Computed values

crystal	symmetry	case	functional	remark	result
single H substituting for one O in amorphous In–W oxide of composition In:W = 14:1	-	site mean	DD-PBE0	a learned potential made the glass; not checked against measurements; leaves out levels buried in the valence band, so may be too shallow; some of its traps are shallow in r2SCAN, and may ionise in a larger cell	position of the filled Kohn-Sham defect state relative to the CBM, q = -1 -1.15 eV
Si$_{22}$C$_{22}$O$_{33}$H$_{66}$ supercell representing low-k OSG (SiCOH) with one terminal methyl per Si	-	reaction Si-CH3 + CH3OH → Si-OCH3 + CH4 of one molecule with one Si-CH3 bond, reacting bond Si–C, d = 1.85 Å, one site picked for a low TS, attacked Si: 2 O, 2 C neighbours, leaving C: 3 H, 1 Si neighbours at 111°, 111°, 112° to the bond, molecule not yet present	r2SCAN+rVV10	the glass is a bond-switching model	partial charge of the attacked silicon from Bader analysis 3.04 e; partial charge (Bader) on the leaving C -0.73 e
In-Ga-O in the amorphous phase (In:Ga at. ratio 1:2)	-	H atom (neighbours Ga at 1.58 Å (which has 3 O), Ga at 1.89 Å (4 O), In at 2.42 Å (4 O); nearest O at 2.51 and 2.63 Å) at an O vacancy holding one H (charge 0; as H on metal; the missing O was bonded to 1 In and 3 Ga; nearest metals Ga at 1.4 Å, Ga at 2.2 Å, In at 2.3 Å, Ga at 2.7 Å and Ga at 3.3 Å)	LAK on r2SCAN geometries	a learned potential made the glass; it may ionize in a larger cell; this form is never the stable one in HSE06	s-channel spin population in the atom's projector augmented-wave sphere -0.002 electrons
interstitial O atom close to the interface between SiO$_2$ and 4H-SiC(1$\bar{1}$00)	-	0.0 Å into the 4H-SiC from interface 2, bonded to 2 Si at charge +1, bonded to 2 Si at charge -2	HISS	one site in one model; shallow levels aren't counted; the defect moves or rebonds away from this site	stable charge state at the VBM of 4H-SiC 0.00 e; thermodynamically stable charge state with the Fermi level at the 4H-SiC CBM -2 e
isolated Nb adatom at a close-packed step edge of W(110)	-	-	PBEsol	the same calculation in r2SCAN+rVV10 missed its lab check on barriers	energy barrier for adatom hops across the upper terrace 0.689 eV; energy barrier for hops parallel to the step, at its lower edge 0.710 eV; hopping barrier for interlayer transport down the step, measured from the upper-edge site 1.940 eV; Ehrlich–Schwöbel barrier via hopping (saddle-point energy at the step minus that on the terrace) 1.715 eV; exchange barrier for interlayer transport down the step, measured from the upper-edge site 1.319 eV; ES barrier for descent by exchange, E$_{saddle}$(step) − E$_{saddle}$(terrace) 1.094 eV
wurtzite AlN	P63mc	Hf on Al's site next to Zn on Al's site, charge +1, spin 1/2, about Cs symmetry, nucleus: Hf with 5 N at 2.02 to 2.94 Å, part of the defect, 4.98 Å from the atom with the most spin	PBEsol on HSE06 geometries	the isotropic part lacks core polarization	isotropic hyperfine coupling constant of ¹⁷⁷Hf 10.7 MHz; axial part (A∥ − A$_{iso}$)/2 of the ¹⁷⁷Hf hyperfine tensor 0.97 MHz
hydroxylated monoclinic ZrO2(-111), with 4.5 bridging OH per nm²	-	F atom (bonded to C; one of 3 alike) of intact adsorbed CF3COOH, coverage 0.75 per nm²	r2SCAN ΔSCF on r2SCAN+rVV10 geometries	its lab check passed, but had no case like this; at best metastable, as a reacted form is lower; a bond of the surface opens	F 1s BE (vs. E$_{vac}$ of the adsorbate-free surface, one-point calibration to experiment) 692.65 eV
(110) surface of CuI	-	reaction Cu(py)* + pyridine(g) → Cu(py)2* (py = pyridine) at a top Cu atom (originally bonded to 3 I), 1.52 nm² supercell	ωB97M-V//r2SCAN+rVV10	not checked against measurements; a state may be metastable; crowded by its periodic images; includes a rearrangement of the surface	reaction energy of the ligand's uptake -0.51 eV
bare Pt(111) substrate	-	ordered monolayer of the phosphonic acid C12H11O3P (R-PO(OH)2 → RPO3H* + ½ H2, R = biphenyl-4-yl), molecules packed at 5 per nm², 2 to a cell	rev-vdW-DF2	this kind of calculation missed its lab check; such changes were mostly too negative; includes a rearrangement of the surface	work function shift relative to the uncoated surface -2.75 eV
zircon (ZrSiO$_4$)	-	missing silicon atom neighboring a fluorine-for-oxygen substitution (VSi–FO), charge 0, spin 1/2, about Cs symmetry, nucleus: Si with 4 O at 1.62 to 1.64 Å, 4.33 Å from the atom with the most spin, mean of 2 alike	DD-PBE0 on HSE06 geometries	the isotropic part lacks core polarization	²⁹Si a$_{iso}$ 0.57 MHz; anisotropic part b of the silicon-29 hyperfine interaction (where A∥ = a + 2b) -0.13 MHz
Zn2SnO4 (P4122) with Ce on 12.5% of the Zn sites (3.1×10²¹ cm⁻³)	-	periodic array of neutral dopants, site beside 4 O, at the undoped r2SCAN lattice, no spin-orbit coupling	HSE06 on r2SCAN geometries	not checked against measurements; one dopant per cell can't show mixed charge states	number of delocalised electrons contributed per dopant 1
Al(CH$_3$)$_3$ on Al/Co-terminated CoAl(110) with 3.3 preadsorbed CH$_2$CHCH$_2$ per nm²	-	supercell area of 0.91 nm²	r2SCAN+rVV10//rev-vdW-DF2	the same calculation in rev-vdW-DF2 missed its lab check on clean surfaces; an adsorbed state may be short-lived; it may split as it lands; the slab's lower magnetic state isn't used	change in adsorption energy relative to the clean surface (positive = weaker binding) 0.44 eV
GaP	-	oxygen-for-phosphorus substitution neighboring a nitrogen-for-phosphorus substitution (OP–NP), charge +1, Cs symmetry, local vibrational mode: the 4th highest of 6, shared by the defect's N and O	r2SCAN	may lie within the host's longitudinal optical band	ω$_{harm}$ 421 1/cm; harmonic LVM frequency (defect nitrogen as ¹⁵N instead of ¹⁴N) 416 1/cm; harmonic frequency ω with the defect oxygen atom labeled as ¹⁸O instead of ¹⁶O 404 1/cm
TiBr$_4$ adsorbed at 7.3 Br nm⁻² precoverage on the Al-terminated γ-TiAl(110) surface	-	supercell area of 1.37 nm²	rev-vdW-DF2	this method missed its lab check on clean surfaces; the surface itself rearranges; an adsorbed state may be short-lived; the layer has a lower arrangement that the search missed; may include a further rebuilding of the surface; it binds differently on the clean surface	change in adsorption energy relative to the clean surface (positive = weaker binding) 1.82 eV
first transition state in the aqueous cleavage of the Zn-O bond of Zn(OH)(H2O)2-OZn(OH)(H2O)2 (a cluster model of an oxide of In, Ga, Zn or Sn, such as IGZO or ITO) by H3PO4	-	3 further explicit waters, etchant at 1 mol/L, a path on which the metal first binds the new group; at this point: Zn-O forms	ωB97M-V/SMD//B3LYP-D4	-	Zn-O Wiberg bond order (forming bond) 0.04
In-Ga-O in the amorphous phase (In:Ga at. ratio 2:1)	-	O atom (bonded to 4 In; 2.69 Å from the defect) at interstitial H (charge -1; as a hydroxyl; nearest metals In at 2.5 Å, In at 2.7 Å, In at 2.7 Å, In at 2.7 Å and In at 2.8 Å)	LAK on r2SCAN geometries	such values missed their lab check; a learned potential made the glass; metals trap two of the electrons, and in HSE06 such forms are almost never as stable as charge +1; includes a lasting rearrangement of the glass	¹⁷O quadrupolar coupling constant C_Q 3.55 MHz
monoclinic HfO2(010) between Mo(110) electrodes with 5.6 more O per nm²	-	O atom (bonded to 1 Hf at 1.97 Å and 2 Mo at 2.03 to 2.09 Å; 3.4 Å from the defect's centre; 1.3 Å outside the electrode's outer plane) at Y on Hf's site (3.0 Å into the monoclinic HfO2(010) from the electrode's outer plane) in a stack	PBEsol ΔSCF on r2SCAN geometries	atoms' shifts narrowly missed their lab check; one small model of the interface; atoms move off their sites	O 1s core-level shift (CLS) referenced to the same atom in the defect-free cell 0.40 eV; O 1s chemical shift due to initial-state effects, relative to the same atom in the defect-free system 0.63 eV; final-state contribution to the O 1s core-level shift relative to the same atom without the defect -0.23 eV
4H-SiC	-	native carbon interstitial neighboring a vanadium-for-silicon substitution, ground-state structure at each charge state q	DD-r2SCAN	the spin is unsure; not checked against measurements	lowest diagonal component of the elastic dipole tensor in its principal axes, for charge state +1 and a Fermi level at the valence band edge (positive if it swells the crystal) 17.5 eV; median eigenvalue of P$_{ij}$ for q = +1 and E$_F$ = E$_v$ (positive = lattice expansion) 17.5 eV; maximum eigenvalue of the elastic dipole tensor P$_{ij}$ for q = +1 and E$_F$ = E$_{VBM}$ (positive = expansive) 20.2 eV
the aqueous cleavage of the Ge-Si bond of GeH3-SiH3 (a cluster model of SiGe) by water (helped by NH3)	-	3 further explicit waters, etchant at 1 mol/L, direct path with no adduct	ωB97M-V/SMD//B3LYP-D4	this method missed its lab check; the change with temperature is unreliable; rough, as its top isn't a saddle; ωB97M-V's barriers for Ge and SiGe are far above those from measured etch rates	ΔG‡ at 80 °C (maximum rise in G from the reactants or any prior minimum) 159.4 kJ mol⁻¹; base-10 logarithm of the per-bond Eyring rate in s⁻¹ at 80 °C and an etchant concentration of 1 mol L⁻¹ -10.7
gaseous InEt3	-	name: triethylindium	G0W0@ωB97X-D3(BJ)//ωB97X-D3(BJ)	not checked against measurements	negative of the energy of occupied level 2 relative to vacuum, counted from the highest, degenerate levels grouped 11.8 eV; negative of the energy of occupied level 3 relative to vacuum, counted from the highest, degenerate levels grouped 12.2 eV; negative of the energy of occupied level 4 relative to vacuum, counted from the highest, degenerate levels grouped 12.7 eV; negative of the energy of occupied level 5 relative to vacuum, counted from the highest, degenerate levels grouped 14.3 eV; negative of the energy of occupied level 6 relative to vacuum, counted from the highest, degenerate levels grouped 14.7 eV; negative of the energy of occupied level 7 relative to vacuum, counted from the highest, degenerate levels grouped 15.0 eV
diamond(100)-(2×1), with one H on each dimer atom	-	etch step (*C)2(*CH)CH + H2O(g) → (*C)2CH(OH) + *CH2 (H2O breaking the C-C dimer bond), 1.01 nm² cell	rev-vdW-DF2//r2SCAN+rVV10	r2SCAN+rVV10 missed its lab check on barriers; the saddle may be that of another motion	activation energy from the adsorbed state 3.32 eV; transition-state energy minus the sum of the isolated reactant energies 3.20 eV; reverse activation energy 1.51 eV; largest energy rise from any state to a later one on the reaction profile (overall barrier) 3.32 eV
TiRuP	P$\bar{6}$2m, hexagonal	orientation-averaged, single crystal, diffuse surface scattering (p = 0)	RPBE + a Boltzmann size-effect model	not checked against measurements; its bulk resistivity comes from a calculation that missed its lab check; the phonons aren't converged; the lattice has imaginary phonons at 295 K in one or more functionals; the mean free path is too short for Boltzmann transport to be reliable	ρ(295 K) of a square wire, w = h = 5 nm 646 uOhm cm; ρ(295 K) of a square wire, w = h = 10 nm 622 uOhm cm; ρ(295 K) of a square wire, w = h = 20 nm 610 uOhm cm; ρ(295 K) of a square wire, w = h = 50 nm 603 uOhm cm
RuAl	Pm$\bar{3}$m, cubic	La impurity, chemical potentials bounded by the elemental phases or spontaneous vacancy formation, competing compounds not considered	RPBE on r2SCAN geometries	the same calculation in r2SCAN missed its lab check; this route is in doubt	activation energy for Ru-vacancy-mediated diffusion at equilibrium under Ru-rich conditions, referenced to the most stable site 4.58 eV; equilibrium activation energy for diffusion by the Al vacancy mechanism, relative to its most stable site (Ru-rich limit) 4.79 eV; equilibrium activation energy for diffusion by the Ru vacancy mechanism, relative to its most stable site (Al-rich limit) 2.10 eV; activation energy for Al-vacancy-mediated diffusion at equilibrium under Al-rich conditions, referenced to the most stable site 7.38 eV
Ge	-	nitrogen-vacancy complex (VGe–NGe), at the measured lattice, charge -3, C3v symmetry, atom: the defect's N, with 3 Ge as neighbours	r2SCAN	a nearby empty level may soften the modes too much	Einstein frequency along the stiffest axis (all other atoms fixed) 523 1/cm; Einstein wavenumber along the intermediate principal axis (all other atoms fixed) 522 1/cm; lowest vibrational wavenumber from the single-atom partial Hessian (all other atoms frozen) 238 1/cm
a shorted capacitor of wurtzite Al0.67Sc0.33N (0001) between Al(111) electrodes	-	8 cation planes thick, ordered alloy with zigzag chains of the rarer cation, fcc Al strained to fit the film, abrupt single-domain model, polarized from bottom to top, with one N vacancy in the layer of cation plane 7 from the bottom, one per 55 Å², neutral cell	r2SCAN+rVV10	not checked against measurements; an electrode reconstructed	defect formation energy of the vacancy (chemical potential from N$_2$ at 0 K, no correction applied) 4.71 eV; electron donation from the defect to the bottom electrode (BE) atoms by Bader partitioning 0.13; defect-induced Bader electron gain of the top electrode's own atoms 0.15
reaction Zr(CH3C(CH2)CH3)CpCl2* → ZrCpCl2* + CH3C(CH2)CH3* on Al-terminated D023-ZrAl3(110)	-	-	r2SCAN+rVV10//rev-vdW-DF2	the same calculation in rev-vdW-DF2 missed its lab check; a bond is so stretched that an adsorbate may be little more than its pieces	activation energy from the adsorbed reactant 0.37 eV
Al(Me-amd)I2 adsorbed on Al-terminated θ-CuAl2(001)	-	Me-amd: N,N'-dimethylacetamidinate	rev-vdW-DF2	this method missed its lab check on binding energies	Gibbs free energy change on adsorption (harmonic) at 300 °C and 10 Pa -0.02 eV; Gibbs free energy change on adsorption (harmonic) at 400 °C and 10 Pa 0.33 eV
aqueous Si–N bond cleavage in Si(OH)$_2$F-NHSiH$_3$ (Si3N4 cluster model) by H2O with the assistance of NH$_3$	-	3 added explicit waters, c(etchant) = 1 mol/L, along the associative path	PBE0-D3(BJ)/SMD//B3LYP-D4	this method missed its lab check	Gibbs free energy change from the separated reactants to the product complex at 25 °C -28.4 kJ mol⁻¹
In-Zn-O in the amorphous phase (In:Zn at. ratio 1:5)	-	O atom (of a hydroxyl; neighbours Zn at 1.99 Å (which has 4 O), Zn at 2.04 Å (4 O), Zn at 2.16 Å (5 O); H at 1.024 Å; 1.02 Å from the defect) at interstitial H (charge +1; as a hydroxyl; nearest metals Zn at 2.2 Å, Zn at 2.4 Å, Zn at 2.5 Å, Zn at 2.6 Å and Zn at 3.0 Å)	LAK on r2SCAN geometries	such values missed their lab check; a learned potential made the glass; includes a lasting rearrangement of the glass; the sign means little, as η is near 1	¹⁷O quadrupolar coupling constant C_Q -2.94 MHz; quadrupole asymmetry parameter η 0.88
In-Zn-O in the amorphous phase (In:Zn at. ratio 1:3)	-	Zn atom (bonded to 3 O; 3.34 Å from the defect) at interstitial H (charge +1; as a hydroxyl; nearest metals Zn at 2.4 Å, Zn at 2.4 Å, Zn at 2.6 Å, In at 2.6 Å and In at 2.9 Å)	r2SCAN	such values missed their lab check; a learned potential made the glass	C_Q(⁶⁷Zn) 53.3 MHz; quadrupole asymmetry parameter η 0.21
an O vacancy with added H near the interface of HfO2 on Si(001)	-	2.7 Å into the amorphous HfO2 from interface 1, the upper (001) face of Si against HfO2	r2SCAN	one site in one model; a nearby site is lower; a lower state of another sort isn't counted; a lower structure may be missing; not checked against measurements	E$_{bind}$ (isolated H atom reference, E$_F$ = E$_V$ + E$_g$/2 of Si, > 0 if bound) 2.75 eV; energy gained on binding a free hydrogen atom when the Fermi level lies at the conduction band minimum of silicon 3.13 eV
monoclinic HfO$_2$($\bar{1}$11), initially bare, with O replaced by 2 F at 0.8 per nm²	-	recoil ejection of HfF from the surface, outward normal recoil on the HfF moiety as a whole, bridging ligands shared with neighbours included, surface coordination 6 Hf-O/2 F-Hf, Hf 1.59 Å down from the highest atom, 1.31 nm² surface cell, 0 K	r2SCAN molecular dynamics	not checked against measurements; it probably comes clear as an ion, and the cost of making it neutral is counted; may be off, as the trajectory didn't conserve energy well	estimated outward kinetic energy of the ejected HfFO$_2$ after a recoil of 22.75 eV 0.64 eV